DFT results

Crystal & Symmetry & Case & Theory & Remark & Result \\
\hline
freestanding (010)-oriented Hf₀.₅Zr₀.₅O₂ thin film 3 cation layers thick, cut from the ferroelectric orthorhombic Pca2_1 phase & - & polar axis c, Hf and Zr in alternate planes, bare & PBEsol on r²SCAN+rVV10 geometries & not checked against measurements; it may have no barrier to the lower form; only metastable & surface energy per unit area (mean of both faces) 2.14 J m⁻²; ΔE_tot w.r.t. the bulk P21/c phase 1238.1 meV per cation; absolute electrostatic potential energy difference between the vacuum regions on either side of the slab 0.18 eV \\
AlI₃(a) → AlI₂(a) + I(a) on the Al-terminated (110) face of Al₃Ti & - & - & RPBE//rev-vdW-DF2 & it probably has a faster way to split & activation barrier relative to the adsorbed reactant 0.00 eV; transition-state energy relative to the gas-phase reactant -1.35 eV \\
dititanium nitride & P4₂/mnm & hydrogen diffusing interstitially, no tunneling, in the slowest direction, within the (001) plane & RPBE + harmonic transition-state theory on rescaled r²SCAN geometries and vibrations & not checked against measurements; rough, as the barrier is comparable to kT & base-10 logarithm of the diffusivity D (m²/s) at 100 °C -19.2; base-10 logarithm of the diffusivity D (m²/s) at 400 °C -13.6; base-10 logarithm of the diffusivity D (m²/s) at 800 °C -11.0; activation energy for diffusion from the Arrhenius slope at 400 °C 0.92 eV; log₁₀ of the diffusivity prefactor in m²/s at 400 °C -6.7 \\
a-InGaZnO₄ (low density, 5.53 g/cc) & - & Zn atom (bonded to 6 O; to 4 O without the defect; 3.44 Å from the defect) at an O vacancy (charge +2; the missing O was bonded to 1 In and 3 Zn; nearest metals Zn at 2.1 Å, In at 2.2 Å, Zn at 2.7 Å, Zn at 2.8 Å and Ga at 3.3 Å) & r²SCAN & such values missed their lab check; a learned potential made the glass & ⁶⁷Zn NQCC (C_Q) 19.8 MHz; EFG asymmetry parameter η 0.26 \\
single water molecule incorporated molecularly or as two hydroxyl groups in amorphous indium gallium zinc oxide (In:Ga:Zn = 2:1:1) & - & at a site beside a void where it rests at charge 0 as two hydroxyls, with O bonded to In at 2.14 Å, In at 2.14 Å, and O bonded to Zn at 2.06 Å, In at 2.12 Å & DD-PBE0 & a learned potential made the glass; not checked against measurements, and a related check on crystals missed; one site in one model & total energy of the two-hydroxyl configuration minus that of the molecular configuration -0.46 eV \\
gaseous SiHMe(OEt)2⁺ & - & doublet, cation of: diethoxy(methyl)silane (DEMS) & ωB97X-D3(BJ) & - & Hirshfeld spin population on the terminal H atom bonded to the central Si 0.07; net Hirshfeld spin population (α − β) on Me 0.60; lowest Hirshfeld spin population on one ethoxo ligand 0.09; highest Hirshfeld spin population on one ethoxo ligand 0.10 \\
wurtzite CoO(0001) with 5.7 bridging OH per nm² (a model of cobalt's native oxide) & - & HfCl4 adsorbed on a full inhibitor layer of butanethiol (bound by BuSH + OH* → C4H9S* + H2O; 5.7 per nm²), 1.40 nm² cell & r²SCAN+rVV10 & - & closest approach of the molecule's Hf to any inhibitor H atom 2.86 Å; height of the precursor Hf atom above the topmost heavy atom of the undisturbed layer 3.4 Å; Bader charge of the adsorbate 0.00 e \\
alpha-quartz silica & P3₂21 & bismuth-for-silicon substitution, net spin 0 μB at charge +1 and 1 μB at charge 0 & HSE06 & such barriers missed their lab check, and real ones can be far lower & height of the crossing point above the initial-state minimum in the configuration coordinate diagram, hole capture at q = 0 0.16 eV; Marcus-theory energy barrier to hole capture, initial charge 0 0.14 eV \\
bare Mo(110) & - & surface Mo atom (bonded to 10 Mo, and to C and In of the adsorbate; level with the adsorbate-free surface's top heavy atom) beside the adsorbed product of the step InMe3 → InMe2* + Me*, coverage 0.89 per nm² & r²SCAN on r²SCAN+rVV10 geometries & the product may have lower forms & ground-state Bader charge of Mo 0.12 e; Bader charge of Mo with the core hole (hole charge included) -0.32 e \\
amorphous SiC:H dielectric whose H atomic fraction is 42% (represented by Si₄₀C₄₄H₆₀) & - & reaction Si-CH3 + NH3 → Si-NH2 + CH4 of one molecule with one Si-CH3 bond, at the bond with the lowest transition state found & rev-vdW-DF2 on r²SCAN+rVV10 geometries & barely checked against measurements; the glass is a bond-switching model; probably about 0.2 eV too low, to judge by coupled cluster on molecules & ΔE‡ relative to the molecule's lowest minimum beside the bond 1.87 eV \\
thiophene adsorbed on bare Rh(111) & - & coverage 1.01 per nm², reacted: its S on 2 Rh, 1 of its C on 2 Rh, 3 of its C on 1 Rh, rearranged, and in the adsorbate 1 S-C bond opened & vdW-DF2 & the same calculation in r2SCAN+rVV10 missed its lab check; other products may be lower & adsorption energy of the reacted state relative to the gas-phase molecule (negative if exothermic) -1.66 eV \\
amorphous In-Ga-Zn-O (In:Ga:Zn = 1:2:1) & - & O atom (bonded to 3 In and 1 Zn; 3.17 Å from the defect) at an O vacancy holding one H (charge -1; as H on metal; the missing O was bonded to 3 In and 1 Ga; nearest metals Ga at 2.3 Å, In at 2.3 Å, In at 2.4 Å, In at 2.5 Å and Zn at 3.1 Å) & r²SCAN & not checked against measurements; a learned potential made the glass; it may ionize in a larger cell; metals trap two of the electrons, and in HSE06 such forms are almost never as stable as charge +1; includes a lasting rearrangement of the glass; without the cell's charged background, about 0.2 eV higher per unit of positive charge; with the core hole its sign may differ & initial-state O 1s core-level binding energy shift relative to the O average in the defect-free film 0.06 eV; ΔE_B(O 1s, initial state) with respect to the same site in the defect-free cell -0.20 eV \\
P42/nmc tetragonal Hf₀.₅Zr₀.₅O₂, Ca on 6.25% of cation sites, compensating O vacancies on 3.12% of O sites & - & stress-free, one quasi-random Hf15Zr15Ca2O62 cell & LDA & the same calculation in r2SCAN+rVV10 missed its lab check; the tetragonal cell is distorted, and is tetragonal only on average & mean static k value at fixed strain 33.7; minimum principal static dielectric constant (clamped, constant strain) 25.4; intermediate principal static κ at fixed strain 30.7; highest principal component of the static clamped-strain permittivity 45.0 \\
zinc blende SiGe & F-43m & boron interstitial, an ordered alloy, net spin 0 μB at charge +1 and 1 μB at charge 0, in a metastable form at charge +1 & DD-r²SCAN & one charge is never the lowest (negative U) & donor level (+/0) above E_v 0.55 eV; donor level (+/0) below E_c 0.55 eV \\
N on O's site in amorphous In-Ga-Zn oxide (In:Ga:Zn = 3:2:1) & - & at an O site originally bonded to Ga at 1.87 Å, Zn at 2.04 Å, Zn at 2.09 Å, In at 2.10 Å & HSE06 & a learned potential made the glass; not checked against measurements, and a related check on crystals missed; a single hole may be bound too weakly; one site in one model; includes a lasting rearrangement of the glass & donor level (+/0) below E_c 1.04 eV; donor level (+/0) above E_v 1.50 eV \\
the aqueous oxidation of the Si-Si bond of Si(BH3⁻)(SiH3)(OH)-SiH3 (a cluster model of silicon with boron) by HO2⁻ & - & 3 further explicit waters, etchant at 1 mol/L, an alternative to the lowest path found, one-step oxidation & DLPNO-CCSD(T)/CBS//B3LYP-D4 plus ωB97M-V/SMD solvation & this method missed its lab check; continuum solvation is poor at so high a charge & Gibbs free energy barrier at 25 °C (largest rise from the reactants or any preceding minimum) 56.4 kJ mol⁻¹ \\